Calculated properties

crystal  space group  system  theory  remark  result
amorphous In-Ga-Zn-O (In:Ga:Zn = 4:1:1)  -  O atom (bonded to 3 In at 2.06 to 2.18 Å), quenched sample no. 1, free of defects  r²SCAN with semicore states  such values missed their lab check; a learned potential made the glass  quadrupole coupling C_Q of ¹⁷O 5.73 MHz
bond cleavage in CH3C(CH2)NH2* yielding CH2C(CH2)NH2* and H* on the Mo/N-terminated (001) facet of β-phase Mo2N  -  -  rev-vdW-DF2  not checked against measurements; the program warned about an electronic state  reaction energy (each species adsorbed separately) -0.40 eV
amorphous InGaZnO4  -  O atom (bonded to 1 In, 1 Ga and 3 Zn; 3.14 Å from the defect) at interstitial H (charge -1; as a hydroxyl; nearest metals Ga at 2.2 Å, Zn at 2.3 Å, Ga at 2.7 Å, Ga at 2.7 Å and In at 3.0 Å)  DFT (r2SCAN)  not checked against measurements; a learned potential made the glass; metals trap two of the electrons, and in HSE06 such forms are almost never as stable as charge +1; without the cell's charged background, about 0.2 eV higher per unit of positive charge; with the core hole its sign may differ  initial-state O 1s binding-energy shift (relative to its element's mean in the defect-free film) -0.08 eV; initial-state O 1s binding-energy shift (relative to the same atom without the defect) -0.30 eV
gas-phase dissociative ionization e⁻ + SiH2(SMe) → SiH2⁺ + SMe + 2 e⁻  -  -  PBE0-D3(BJ)//ωB97X-D3(BJ)  not checked against measurements  thermochemical threshold energy at 0 K 11.85 eV
diamond cubic Si  Fd-3m  Be on Si's site, charge -2, no free-carrier scattering, 1e20 defects/cm³  HSE06 (partly with r²SCAN force constants) + T-matrix and Boltzmann transport  the same calculation in r2SCAN missed its lab check on dopants that give free carriers  lattice thermal conductivity at 200 K 232 W/(m K); lattice thermal conductivity at 400 K 103 W/(m K); lattice thermal conductivity at 600 K 65.9 W/(m K)
aqueous Si-Si cleavage reaction between HF and the Si(SiH3)2(OH)-SiH3 cluster model of silicon  -  1 further explicit water, etchant at 1 mol/L, associative path  PBE0-D3(BJ)/SMD//B3LYP-D4  this method missed its lab check  Gibbs energy of the reactant complex relative to the separated reactants (25 °C) 15.9 kJ/mol; Gibbs energy of the first transition state relative to the separated reactants (Si-F forms and H transfer, 25 °C) 100.4 kJ/mol; Gibbs energy of the first intermediate relative to the separated reactants (adduct, 25 °C) 67.1 kJ/mol; Gibbs energy of the second intermediate relative to the separated reactants (with the bond broken and a new group on the center, 25 °C) 136.8 kJ/mol; Gibbs energy of the third transition state relative to the separated reactants (H transfer, 25 °C) 141.2 kJ/mol; Gibbs energy of the product complex relative to the separated reactants (25 °C) -65.7 kJ/mol
isolated neutral Kr–Re atom pair  -  CM-frame energies, classical scattering off the repulsive wall of the lowest electronic state found  scalar-relativistic LDA  not checked against measurements  momentum-transfer cross section (at 100 eV) 4.97 Å²; momentum-transfer cross section (at 300 eV) 3.20 Å²; momentum-transfer cross section (at 1000 eV) 1.81 Å²; momentum-transfer cross section (at 3000 eV) 1.00 Å²
gaseous TiCl(OH)2  -  name: chlorodihydroxotitanium  ωB97X-D3(BJ)  -  Ti-Cl distance 2.240 Å; Ti-O distance (center to ligand) 1.785 Å; Cl-Ti-O angle 119 degrees; O-Ti-O angle 121 degrees
N/Mo(100) with 7.6 N atoms nm⁻² adsorbed on the originally clean surface  -  reaction NH3(g) → N(surface) + 3/2 H2(g), periodic surface cell, 0.79 nm² in area  rev-vdW-DF2//r²SCAN+rVV10  r2SCAN+rVV10 missed its lab check; r2SCAN+rVV10's magnetism here may be an artefact  mean reaction energy (from zero up to this coverage) -1.26 eV
W  Im-3m  boron atoms inserted at random interstitial positions, c = 12.0/100 per lattice site  LDA on PBEsol geometries  -  density of states at the Fermi level 0.52 states/(eV atom)
monoclinic HfO2  -  interstitial rhodium (Rh(i)), M_tot = 1 μ_B at q = +4, M_tot = 0 μ_B at q = +3  DFT (r2SCAN)  an unsure charge correction; one charge would lose its carrier to a band  mass-weighted displacement ΔQ between the charge states (+4/+3) 1.65 amu^½ Å; largest displacement of an atom between the charge states (+4/+3) 0.06 Å
perovskite CaTiO3 with 1 Hf for Ti in 8 formula units  -  stress-free  r²SCAN+rVV10  not checked against measurements  energy relative to 0.875 perovskite CaTiO3 + 0.125 perovskite CaHfO3 36.2 meV per formula unit
the reaction 2 Al(CH3)2Cl(g) + 1/3 [CuI]3(g) → Cu(s) + Al(CH3)2I(g) + Al(CH3)Cl2(g) + CH3(g)  -  -  ωB97M(2) with measured sublimation enthalpies  the same calculation in ωB97M-V missed its lab check  reaction enthalpy at 298 K 1.36 eV
the gas-phase dissociative electron attachment e⁻ + AlHPh → AlPh⁻ + H  -  -  CCSD(T)//ωB97X-D3(BJ)  not checked against measurements  thermochemical threshold energy at 0 K 1.66 eV
Al-substituted 4H-SiC (P63mc, 6.25% of Si atoms replaced, dopant density 3.0×10²¹ cm⁻³)  -  periodic neutral impurity centers of 3m symmetry, hexagonal site with a first shell of 4 C, pristine r2SCAN lattice vectors, non-SOC calculation  DFT (r2SCAN)  the same calculation in HSE06 missed its lab check; another form is close in energy, and other methods may prefer it  optical effective mass (undoped host with as many holes in rigid bands) 1.13 m_e; unscreened plasma energy (undoped host with as many holes in rigid bands) 1.92 eV
gas-phase dissociation CH2CHO⁺ (rearranged) → CH2=C=O + H⁺  -  parent molecule: vinoxy radical  ωB97M-V//ωB97X-D3(BJ)  not checked against measurements  dissociation energy at 0 K 5.90 eV
tetragonal (P42/nmc) phase of ZrO2 doped with Nd on 6.25% of cation sites, with 1.56% of the O sites vacant for charge compensation  -  zero external stress, random alloy modelled by one Zr30Nd2O63 SQS  r²SCAN+rVV10  -  mean Bader charge of Nd 2.22 e; mean Bader charge of Zr 2.69 e; mean Bader charge of O -1.35 e
splitting of a free BBr2(SH) molecule into neutral BBr(SH) and Br fragments  -  -  CCSD(T)//ωB97X-D3(BJ)  not checked against measurements  bond dissociation energy at 0 K 4.18 eV
corundum (Al2O3)  -  interstitial nitrogen (N(i)), at the global minimum of its migration energy profile  DFT (r2SCAN)  depends on the cell's size; not checked against measurements  lowest principal value of the elastic dipole (positive if it expands the crystal) (charge +3, Fermi level at the valence band top) 2.6 eV; middle principal value of the elastic dipole (positive if it expands the crystal) (charge +3, Fermi level at the valence band top) 2.6 eV; highest principal value of the elastic dipole (positive if it expands the crystal) (charge +3, Fermi level at the valence band top) 47.4 eV
gas-phase DEA reaction SiHClBrI + e⁻ → SiHClBr + I⁻  -  -  B2GP-PLYP-D3(BJ)//ωB97X-D3(BJ)  not checked against measurements  thermochemical threshold energy at 0 K 0.17 eV
the fcc Cu(111) / Rh2Si-terminated MnP-type RhSi(101) junction  -  listed from the bottom up, matched at 20:4 surface cells, strained by up to 1.8%, each crystal's close-packed rows turned from the last one's by 10°  RPBE  the same calculation in r2SCAN missed its lab check; an idealized interface  work of adhesion (between the lower Cu and the upper RhSi) 1.96 J/m²
m-phase HfO2 (P21/c) containing aluminum at 6.25% and phosphorus at 6.25% of all cations  -  zero external stress, random alloy modelled by one Hf28Al2P2O64 SQS  hybrid DFT (HSE06)  not checked against measurements  shortest edge of the pseudocubic cell 5.112 Å; middle edge of the pseudocubic cell 5.159 Å; longest edge of the pseudocubic cell 5.326 Å
CoSi2  Fm-3m  mode I cleavage on (111), cubic fluorite phase, cleavage between two adjacent Si planes spaced 1.53 Å apart  PBEsol on rescaled r²SCAN geometries  not checked against measurements  relaxed work of separation (both faces together, in the 1×1 cell) 3.42 J/m²; rigid work of separation (both faces together, unrelaxed) 3.52 J/m²; peak traction (in rigid separation, estimated at r2SCAN's peak opening) 30.2 GPa
AlP  F-43m  Zr on Al's site at the intrinsic stacking fault on (111), charge +1, relative to its site in the bulk on the polar fault's lower-energy side  r²SCAN (VASP)  not checked against measurements; uncertain by about 0.005 eV from the potential step across the fault  site energy (0.4 Å from the fault's middle towards the cation face, in hexagonal stacking) -0.065 eV; site energy (2.8 Å from the fault's middle towards the anion face, in hexagonal stacking) 0.021 eV; site energy (3.6 Å from the fault's middle towards the cation face, in cubic stacking) -0.066 eV; site energy (5.9 Å from the fault's middle towards the anion face, in cubic stacking) 0.065 eV; site energy (9.9 Å from the fault's middle towards the cation face, in cubic stacking) -0.001 eV